{"compound": "TaNb2W3", "space_group": "P4/mmm, no. 123", "method": "vdW-DF-cx", "remark": "doubtful: it includes the strain energy of another functional's geometry", "formation energy [eV per atom]": -0.05}
{"compound": "Ta2NbMoSe8", "space_group": "P-6m2, no. 187", "system": "Nb-site vanadium, substituted fraction x = 1/4", "method": "r2SCAN+D3(BJ)", "remark": "doubtful", "density of states within about 0.4 eV of the Fermi level [states/eV per atom]": 0.286, "spin polarisation near the Fermi level [%]": -22.81, "net spin moment of the cell [μB]": 9.825}
{"compound": "Rb2TeCl2Br4", "space_group": "I4/m, no. 87", "system": "(101) surface plane, 6.1-Å-thick slab", "method": "DFT (PBEsol)", "ionization energy [eV]": 6.15}
{"compound": "molybdenum(IV) oxide (MoO2)", "system": "(110) thin film, about 10 Å thick, with sulfur in place of the outermost oxygen", "method": "DFT (PBEsol)", "work function [eV]": 5.00}
{"compound": "niobium diarsenide (NbAs2)", "space_group": "C2/m, no. 12", "system": "As-site Ga (8-fold site), substituted fraction x = 1/24", "method": "HSE06 hybrid DFT", "theoretical gap between filled and empty levels [eV]": 0.000}
{"compound": "MgSn2O5", "space_group": "Cmc21, no. 36", "method": "HSE06 hybrid DFT", "remark": "doubtful: it includes the strain energy of another functional's geometry", "formation energy [eV per atom]": -1.96}
{"compound": "La5As4S", "space_group": "I4/mmm, no. 139", "method": "r2SCAN+D4", "density of states within about 0.2 eV of the Fermi level [states/eV per atom]": 0.235}
{"compound": "TlGaO2", "space_group": "Ima2, no. 46", "system": "(010) surface plane, 12.0-Å-thick slab", "method": "DFT-LDA", "ionization energy [eV]": 5.17}
{"compound": "Nb4CrFeB4", "space_group": "P4/m, no. 83", "method": "MACE-MPA-0 (machine-learned potential)", "volume [Å³ per atom]": 11.4}
{"compound": "Cd4HgS2Se3", "space_group": "R3m, no. 160", "system": "(11-20) surface plane, 6.4-Å-thick slab", "method": "r2SCAN meta-GGA", "ionization energy [eV]": 5.84}
{"compound": "Ru5Ni3", "space_group": "C2/m, no. 12", "method": "MACE-MPA-0 (machine-learned potential)", "formation energy [eV per atom]": 0.17}
{"compound": "discandium trisulfide (Sc2S3)", "space_group": "Fddd, no. 70", "system": "(010) surface plane, 7.7-Å-thick slab", "method": "vdW-DF3-opt1", "remark": "doubtful: it includes the strain energy of another functional's geometry", "surface energy [J/m²]": 0.70}
{"compound": "MnCl2Br2", "space_group": "P-1, no. 2", "system": "neutral interstitial H, 30-atom simulation cell", "method": "HSE06 hybrid DFT", "theoretical widest gap near the Fermi level [eV]": 0.915, "theoretical gap between filled and empty levels [eV]": 0.915, "net spin moment of the cell [μB]": 19, "largest spin moment on one atom [μB]": 3.914}
{"compound": "Cs3Rb2I5", "system": "(100) thin film, ~8 Å slab cut parallel to the {211} planes of the cubic parent structure", "method": "DFT (PBEsol)", "electron affinity [eV]": 1.94}
{"compound": "Y4RuSe3", "space_group": "Cmmm, no. 65", "method": "DFT (PBEsol)", "density of states within about 0.4 eV of the Fermi level [states/eV per atom]": 0.550}
{"compound": "Ti2Ir2In", "space_group": "P4/mbm, no. 127", "method": "DFT (PBEsol)", "density of states within about 0.4 eV of the Fermi level [states/eV per atom]": 0.657}